{"compound": "Li2MnTeSe", "space_group": "R3m", "method": "a test of r²SCAN's magnetic order (no splitting calculated)", "average altermagnetic spin splitting (HSE06) [eV]": 0.000}